DFT results

| Crystal | Symmetry | System | Method | Remark | Isotropic ⁷³Ge hyperfine coupling a [MHz] | Axial ⁷³Ge hyperfine coupling b (A∥ = a + 2b) [MHz] |
|---|---|---|---|---|---|---|
| zinc blende Si0.5Ge0.5 | F-43m | Cu atom occupying a Si lattice site, an ordered alloy, charge -2, spin 1/2, about Cs symmetry, nucleus: Ge with 1 Cu at 2.32 Å and 3 Si at 2.37 to 2.42 Å, 3.72 Å from the atom with the most spin, mean of 2 alike | HSE06 | the isotropic part lacks core polarization | -26.9 | -3.09 |